{"formula": "L12 Pd3Sc", "xc": "rev-vdW-DF2", "DOS within ~0.2 eV of EF [states/eV per atom]": 0.686, "mean Fermi velocity ⟨vF⟩ [10⁵ m/s]": 3.668}
{"formula": "BaPt2", "sg": "Fd-3m", "xc": "GGA-PBEsol", "DOS within ~0.2 eV of EF [states/eV per atom]": 0.570, "GH [GPa]": 49.56, "Young's modulus (Voigt–Reuss–Hill average) [GPa]": 131.4, "elastic constant C11 [GPa]": 180.9, "elastic constant C12 [GPa]": 97.36, "elastic constant C44 [GPa]": 55.55}
{"formula": "ZrRuNb2N4", "sg": "P-6m2", "case": "on the lattice of ZrTaNb2N4", "xc": "rev-vdW-DF2", "remark": "doubtful", "DOS within ~0.2 eV of EF [states/eV per atom]": 0.505}
{"formula": "WMo", "sg": "Cmmm", "xc": "GGA-PBE", "DOS within ~0.2 eV of EF [states/eV per atom]": 0.549, "mean Fermi velocity ⟨vF⟩ [10⁵ m/s]": 7.567}